crystal, case, method, remark, "reaction energy before product desorption, relative to the separated reactants [eV]"
clean Ru(0001), "reaction Hf(MeCp)2Me(OMe) → C14H19HfO* + H* (by C-H scission; Hf(MeCp)2Me(OMe) = methoxo(methyl)bis(methylcyclopentadienyl)hafnium) at a full inhibitor layer of (dimethylamino)trimethylsilane (bound by SiMe3(NMe2) → SiC5H14N* + ½ H2; 1.9 per nm²), A = 1.57 nm² per cell", r2SCAN+rVV10, "not checked against measurements; the inhibitors move aside, over an unknown barrier", -0.42